First-principles data

Ir₂Sc₇Se₂ (Imm2, No. 44) by r²SCAN -> mean Bader basin volume (Sc) 12.9 Å³, mean Bader basin volume (Ir) 37.1 Å³, mean Bader basin volume (Se) 29.5 Å³
AuPt₂Y₃ (Cmmm, No. 65) by r²SCAN -> mean Bader basin volume (Y) 14.8 Å³, mean Bader basin volume (Pt) 28.9 Å³, mean Bader basin volume (Au) 28.3 Å³